{"compound": "HfPtSe6Sn", "space_group": "R3, rhombohedral", "system": "(0001)-plane biaxial strain: -1.2%", "method": "r2SCAN+D3(BJ)", "lattice constant a [Å]": 6.396, "lattice constant c [Å]": 18.69, "density [g/cm³]": 7.268, "mean distance to the nearest neighbour [Å]": 2.562, "shortest distance from Pt to its first shell of neighbours [Å]": 2.528, "longest distance from Pt to its first shell of neighbours [Å]": 2.530}